Calculated properties

crystal, symmetry, case, functional, remark, result, observed
GeSiC2, P-4m2, at 10 GPa, r2SCAN0, -, theoretical energy gap 3.24 eV, -
ZrS, "P4/nmm, tetragonal", +0.8% biaxial strain in the (110) plane, HSE12s, -, theoretical energy gap 0.00 eV, "unstrained ZrS (NaCl type, Fm-3m): band gap 0 eV (a metal, no gap)"
ZrWC, "P-62m, hexagonal", -, PET-OMat-S (machine-learned potential), -, B_0 230 GPa, -
YScIn2N4, "I4/mmm, tetragonal", -, DFT (LDA), -, heat of formation -1.05 eV/atom, -
HfTiRu2, "Fm-3m, cubic", "+2.4% biaxial strain in the (001) plane, other dimensions held", DFT-PBEsol, -, theoretical energy gap 0.00 eV, -
Ba2Al3Sn, "Pmm2, orthorhombic", -, DFT-HSE06, -, theoretical energy gap 0.00 eV, -
HfNiP, "P-6m2, hexagonal", -, PET-OMAD-S (machine-learned potential), -, lowest zone-center optical phonon frequency (negative if imaginary) 123.3 cm⁻¹, -
Al4NAs3, Amm2, +0.5% biaxial strain in the (001) plane, DFT-r2SCAN, -, largest N–ligand distance in the first coordination shell 2.188 Å; ε_zz (z normal to the (001) plane) -0.547 %, -
WMo3N4, "Cmm2, orthorhombic", -, DFT-PBEsol, -, lowest zone-center optical phonon frequency (negative if imaginary) 124.5 cm⁻¹; λ 1.264; average distance an electron travels between collisions at 300 K 2.497 nm, -
Ti3VC2As2, "P3m1, trigonal", on the lattice of Ti3VC2Sb2, MS1, -, D(E) averaged from about 0.2 eV below to about 0.2 eV above E_F 0.468 states/eV per atom, -
ZnSi, "R-3m, rhombohedral", -, r2SCAN+D3(BJ)-ATM, doubtful, Fermi-surface average of v_F 12.03 10⁵ m/s, -
MgTe, R3m, -1% biaxial strain in the (0001) plane, PET-OMat-S (machine-learned potential), -, strain energy 1.287 meV/atom; mean in-plane normal stress in the tension-positive convention -0.607 GPa, -